r2SCAN+SOC gives VPd5 [Cmmm] an orbital magnetic moment of vanadium with spins along c of 0.020 μB and a vanadium orbital moment m$_{orb}$ for the [1 0.56 0] spin direction of 0.014 μB.

r2SCAN gives orthorhombic Y$_3$Al$_2$Si$_2$ [Immm, no. 71] a mean atomic volume of 22.1 A^3/atom.

r2SCAN+SOC predicts that trigonal KPbMoF$_6$ [P$\bar{3}$1c, no. 163] has a magnetic anisotropy constant K of 0.79 MJ/m³, a magnetic anisotropy energy (MAE) of 0.80 meV per magnetic atom, a μ₀H_a of 9.2 T, a magnetic hardness parameter κ of 4.64 and a theoretical limit of the magnetic energy product (BH)_max of 9 kJ/m³.

r2SCAN with HSE06 band edges gives H at an interstitial site (H$_{i}$) in zinc-blende ZnO (under the most favorable growth conditions for the defect) a defect formation energy ΔH$_D$,q (q = +1, E$_F$ = E$_V$) of -0.73 eV.

r2SCAN+SOC predicts that holes in tetragonal ThPSe [P4/nmm, no. 129] (remark: The undoped crystal's own electrons and holes change the coefficient by 10 μV/K or more up to 10²¹ per cm³ at 300 K, up to 10²¹ at 600 K and up to 10²¹ at 900 K, and the second set's often at heavier doping and lower temperature too. Those values hang on the overlap, and on giving electrons and holes the same relaxation time. r2SCAN can close a real gap) has a thermopower S with 1e+18 carriers/cm³ at 600 K of 1 μV K⁻¹, a thermopower S with 1e+19 carriers/cm³ at 600 K of 1 μV K⁻¹, a thermopower S with 1e+20 carriers/cm³ at 600 K of 1 μV K⁻¹ and a thermopower S with 1e+21 carriers/cm³ at 600 K of 3 μV K⁻¹.

r2SCAN+rVV10 with HSE06 band edges predicts that Mo at the vanadium position (Mo$_{V}$) in monoclinic V$_2$O$_5$ [C2/m, no. 12] (in equilibrium with the competing phases the host would decompose into) (remark: further charges may be stable) has a defect formation energy at mid-gap of -0.57 eV.

r2SCAN with HSE06 band edges predicts that N at the O position (N$_{O}$) in orthorhombic Sn$_3$GeO$_8$ [Immm, no. 71] (4h site at (0, 0.2, 0.5)) has a transition level ε(3+/2+) measured from the VBM of 0.45 eV.

r2SCAN gives hexagonal Hf$_3$IrAl$_3$Si$_2$ [P$\bar{6}$2m, no. 189] an absolute value of the nuclear quadrupole coupling constant of iridium of 54.4 MHz and an Ir NQR frequency ν$_{NQR}$ (highest line) of 27.2 MHz.

r2SCAN+rVV10 predicts that orthorhombic CsTlHg$_2$Se$_4$ [I222, no. 23] has a mercury electric field gradient (V$_{zz}$) of -65.5 ×10²¹ V/m², a Hg quadrupolar asymmetry parameter η$_Q$ of 0.03, an absolute value of the nuclear quadrupole coupling constant of mercury of 613 MHz and a Hg NQR frequency ν$_{NQR}$ (highest line) of 306 MHz.

r2SCAN predicts that tetragonal Y$_2$CoAu [P4/mmm, no. 123] has a gold electric field gradient (V$_{zz}$) of -19.3 ×10²¹ V/m², an Au quadrupolar asymmetry parameter η$_Q$ of 0.00, an absolute value of the nuclear quadrupole coupling constant of gold of 255 MHz and an Au NQR frequency ν$_{NQR}$ (highest line) of 128 MHz.

r2SCAN gives tetragonal BaSr$_4$Au$_2$O$_8$ [I4/mmm, no. 139] a gold electric field gradient (V$_{zz}$) of 17.9 ×10²¹ V/m², an Au quadrupolar asymmetry parameter η$_Q$ of 0.00, an absolute value of the nuclear quadrupole coupling constant of gold of 237 MHz and an Au NQR frequency ν$_{NQR}$ (highest line) of 119 MHz.

r2SCAN+SOC predicts that monoclinic SrVF$_4$ [C2/c, no. 15] has a magnetic anisotropy constant K of 0.0053 MJ/m³ and a magnetic anisotropy energy (MAE) of 0.0029 meV per magnetic atom.

r2SCAN predicts that tetragonal YTa$_2$Fe$_2$ [I4/mmm, no. 139] (remark: The state that began with all its spins parallel has lost its moments, and lies 21 meV per spin above this order in r2SCAN, which is far less than parallel spins do in the model. So its spins don't follow the model, and none of these values can be relied on) has a mean spins by Hirshfeld partitioning (Fe) of 1.23 μB.

r2SCAN+SOC predicts that holes in Ta2NiSe7 [C2/m] (remark: The undoped crystal's own electrons and holes change the coefficient by 10 μV/K or more up to 10²⁰ per cm³ at 300 K, up to 10²¹ at 600 K and up to 10²¹ at 900 K, and the second set's often at heavier doping and lower temperature too. Those values, of which some even have their sign reversed, hang on the overlap, and on giving electrons and holes the same relaxation time. r2SCAN can close a real gap. HSE06 gives these bands no gap) has a thermopower S with 1e+20 carriers/cm³ at 300 K of -4 μV K⁻¹ and a thermopower S with 1e+21 carriers/cm³ at 300 K of 24 μV K⁻¹.

r2SCAN+rVV10 with HSE06 band edges predicts that Mn at the Li position (Mn$_{Li}$) in tetragonal KLi$_2$AsSe$_4$ [I$\bar{4}$2m, no. 121] (under the most favorable growth conditions for the defect) (remark: further charges may be stable) has a defect formation energy ΔH$_D$,q (q = +2, E$_F$ = E$_V$) of -0.15 eV, a defect formation energy ΔH$_D$,q (q = +1, E$_F$ = E$_V$) of -0.34 eV and a defect formation energy ΔH$_D$,q (q = 0, E$_F$ = E$_V$) of 1.32 eV.

r2SCAN predicts that hexagonal NaPO$_3$NH$_3$ [P6$_3$, no. 173] (at a temperature of 300 K) has a specific-heat-weighted anharmonic phonon linewidth in percent of frequency of 2.5.

r2SCAN gives α-BiB3O6 [C2] (at 300 K) a median speed of heat-carrying phonons of 3.1 km/s.

r2SCAN with HSE06 band edges gives Ga on the Sr site (Ga$_{Sr}$) in monoclinic Sr$_5$Ga$_6$O$_{14}$ [P2$_1$/c, no. 14] (crystallographic site 4e, x/a = 0.16, y/b = 0.09, z/c = 0.47) a lattice relaxation energy for hole capture by the 0 charge state of 1.67 eV and an emission peak energy for radiative hole capture in charge state 0 of 1.52 eV.

r2SCAN+SOC gives trigonal BaCaVF$_6$ [P$\bar{3}$1c, no. 163] a magnetic anisotropy constant K of 0.0043 MJ/m³ and a magnetic anisotropy energy (MAE) of 0.0042 meV per magnetic atom.

r2SCAN+rVV10 predicts that the 197Au Mössbauer spectrum of AuCl3 [P21/c] has a Mössbauer quadrupole splitting of gold of -0.77 mm/s, a gold electric field gradient (V$_{zz}$) of -6.40 ×10²¹ V/m² and an Au quadrupolar asymmetry parameter η$_Q$ of 0.90.

r2SCAN+U predicts that CsFeMo2O8 [P-3] (for T = 300 K) has a median relaxation time τ of the heat carriers in the most thermally resistive direction of 4.2 ps.

r2SCAN predicts that a neutral vacancy on the Gd sublattice (V$_{Gd}$) in monoclinic Ca$_4$GdO(BO$_3$)$_3$ [Cm, no. 8] (under gadolinium-rich conditions) has an unrelaxed E$_{form}$ of 15.39 eV.

r2SCAN gives Ir-193 Mossbauer data on tetragonal CeIrIn$_5$ [P4/mmm, no. 123] a Mössbauer quadrupole splitting of iridium of 0.12 mm/s.

r2SCAN predicts that hexagonal Co$_3$Ru [P$\bar{6}$m2, no. 187] has an rms displacement of Co along c at 298 K of 0.067 Å, a square root of the mean-square displacement (MSD) of Co along an axis normal to c at 298 K of 0.073 Å, an rms displacement of Ru along c at 298 K of 0.072 Å and a square root of the mean-square displacement (MSD) of Ru along an axis normal to c at 298 K of 0.048 Å.

r2SCAN with HSE06 band edges gives Cr at the vanadium position (Cr$_{V}$) in orthorhombic TlVO(SO$_4$)$_2$ [P2$_1$2$_1$2$_1$, no. 19] (under the most favorable growth conditions for the defect) a defect formation energy at mid-gap of 1.50 eV.

r2SCAN predicts that AuScO2 [R-3m] has a hole polaron effective mass of 0.65 m₀.

r2SCAN+SOC predicts that TiP-type HfP [P63/mmc] (remark: The undoped crystal's own electrons and holes change the coefficient by 10 μV/K or more up to 10²¹ per cm³ at 300 K, up to 10²¹ at 600 K and up to 10²¹ at 900 K, and the second set's often at heavier doping and lower temperature too. Those values, of which some even have their sign reversed, hang on the overlap, and on giving electrons and holes the same relaxation time. r2SCAN can close a real gap) has a S$_{undoped}$(300 K) of -15 μV K⁻¹.

r2SCAN gives SrO [P63/mmc] an α$_h$ of 3.88 and a hole-polaron binding energy E$_b$ of 239 meV.

r2SCAN gives tetragonal HgFe(SCN)$_4$ [I$\bar{4}$, no. 82] a carbon electric field gradient (V$_{zz}$) of -3.56 ×10²¹ V/m² and a C quadrupolar asymmetry parameter η$_Q$ of 0.14.

r2SCAN gives trigonal K$_3$Li$_2$ScF$_9$ [P$\bar{3}$m1, no. 164] a spin stiffness D of 122 meV Å² and an exchange stiffness parameter of 0.25 pJ/m.

HSE06+SOC gives holes in monoclinic BaAgBiSe$_3$ [P2$_1$/m, no. 11] a thermopower S with 1e+21 carriers/cm³ at 300 K of 22 μV K⁻¹.

r2SCAN gives ErAG (Er$_3$Al$_5$O$_{12}$) (at a temperature of 600 K) a lattice thermal conductivity κ$_L$ for 100 nm grains of 3.0 W m-1 K-1, an isochoric heat capacity per unit volume of 3.51 MJ/(m³ K), a specific-heat-weighted anharmonic phonon linewidth in percent of frequency of 3.0 and a 3rd-order/2nd-order force ratio in percent for thermal displacements with classical statistics of 18.